{"compound": "Cs2UO2Cl4", "space_group": "C2/m", "method": "HLE16", "mean electronic relative permittivity": 2.619, "long-wavelength refractive index (mean over directions)": 1.619, "measured": "refractive index 1.695 (at 589 nm, greatest principal value)"}
{"compound": "ZnYGaSe₂Te₂", "space_group": "No. 5", "method": "PBEsol", "remark": "doubtful", "mean electronic relative permittivity": 9.237, "long-wavelength refractive index (mean over directions)": 3.039}
{"compound": "MgZn₂O₃", "space_group": "No. 156", "system": "+2.4% uniaxial strain along [11-20], other dimensions held", "method": "PBEsol", "remark": "doubtful", "mean electronic relative permittivity": 4.307, "long-wavelength refractive index (mean over directions)": 2.075}
{"compound": "LiBaSrO₆At", "space_group": "No. 216", "method": "PBEsol", "remark": "doubtful", "mean electronic relative permittivity": 4.358, "long-wavelength refractive index (mean over directions)": 2.088}
{"compound": "NaAuTeSe2", "space_group": "C2/c", "method": "PBEsol", "remark": "doubtful", "mean electronic relative permittivity": 13.59, "long-wavelength refractive index (mean over directions)": 3.686}
{"compound": "Rb₂SnBr₂I₂", "space_group": "No. 139", "method": "PBEsol", "remark": "doubtful", "mean electronic relative permittivity": 7.058, "long-wavelength refractive index (mean over directions)": 2.657}
{"compound": "KBaP", "space_group": "F-43m", "method": "PBEsol", "remark": "doubtful", "mean electronic relative permittivity": 6.182, "long-wavelength refractive index (mean over directions)": 2.486}
{"compound": "BaSiTe₃", "space_group": "No. 12", "method": "EV93", "remark": "doubtful", "mean electronic relative permittivity": 7.317, "long-wavelength refractive index (mean over directions)": 2.705}